Calculated properties

Cs4Te2Cl3 [I4/mmm, tetragonal]
functional: r2SCAN+rVV10
E_form: -1.78 eV per atom

BaPaO2N [P4/mbm, tetragonal]
functional: DFT-HSE06
calculated band-gap energy: 3.35 eV

Li4SeBr2 [Amm2, orthorhombic]
functional: r2SCAN+D4
crystal density: 2.95 g/cm3

Hg2CdZnSe4 [I-4, tetragonal]
functional: r2SCAN+rVV10
V/N: 27.0 Å^3/atom

La2ScIn [P4/mmm, tetragonal]
functional: DFT-r2SCAN
ΔE vs. competing phases: 66 meV/atom
electronic DOS g(E_F): 0.93 per eV per atom

FeGaAs2 [I-42d, tetragonal]
functional: DFT-r2SCAN
crystal density: 5.17 g/cm3
ΔE vs. competing phases: 172 meV/atom
E_coh per atom: 3.42 eV per atom

BaTaNbO6 [P3c1, trigonal]
functional: DFT-r2SCAN
crystal density: 5.99 g/cm3
ΔE vs. competing phases: 14 meV/atom
E_coh per atom: 6.91 eV per atom

PdSeS [P2_1/c, monoclinic], temperature: 300
functional: Boltzmann equation in r2SCAN+rVV10
mean κ_lat at room temperature obtained by solving the phonon Boltzmann equation with r2SCAN force constants: 11.48 W/mK
lattice thermal conductivity along the least conductive direction at room temperature (BTE, r2SCAN): 1.61 W/mK
wave-like tunneling fraction of the lattice thermal conductivity at room temperature from the Boltzmann transport equation with r2SCAN: 1 %

NaPt [P6_3/mmc, hexagonal]
functional: DFT-r2SCAN
crystal density: 10.97 g/cm3
ΔE vs. competing phases: 99 meV/atom
E_coh per atom: 3.61 eV per atom
electronic DOS g(E_F): 0.33 per eV per atom

FeSi-type OsSi
functional: DFT-r2SCAN
remark: without LO-TO splitting
highest Γ-point phonon frequency: 479 cm^-1

Cu3Mo2O9 [P-1, triclinic]
functional: derived from harmonic phonons (r2SCAN, with PBEsol+U's Born charges)
C_V per unit volume at 298 K (r²SCAN, harmonic): 2.33 MJ/(m³·K)

kyawthuite (BiSbO4) [C2/c]
functional: DFT-r2SCAN
bulk elastic modulus: 99 GPa

RbO2H [Cmc2_1, orthorhombic]
functional: r2SCAN+rVV10
E_form: -0.96 eV per atom

Li2ZnIn2 [P4/m, tetragonal], wavelength: 300, thickness: 10
functional: DFT-r2SCAN
yellowness (b*): 0.00
chroma √(a*² + b*²): 0.00
fraction of incident solar radiation absorbed by a flat surface: 17 %
T_vis (daylight, 10 nm thick film): 18 %
width of the photon-energy interval showing hyperbolic behaviour: 0.00 eV
reflectivity difference ΔR between polarisations at λ = 300 nm: 4 points

Ba3ReN3 [P6_3/m, hexagonal]
functional: r2SCAN+rVV10
magnetization M: 0.00 μ_B/atom

NbBO4 [I4_1/a, tetragonal], temperature: 300, grain: 20
functional: Boltzmann equation in r2SCAN
mean κ_lat at room temperature obtained by solving the phonon Boltzmann equation with r2SCAN force constants: 19.63 W/mK
lattice thermal conductivity along the least conductive direction at room temperature (BTE, r2SCAN): 10.50 W/mK
lattice thermal conductivity anisotropy ratio κ_max/κ_min at room temperature (BTE, r2SCAN): 2.30
average phonon linewidth-to-frequency ratio at room temperature from the Boltzmann transport equation with r2SCAN: 0.8 %
wave-like tunneling fraction of the lattice thermal conductivity at room temperature from the Boltzmann transport equation with r2SCAN: 3 %
lattice contribution to the thermal conductivity κ_lat (300 K, 20 nm grains, r2SCAN): 7.9 W/mK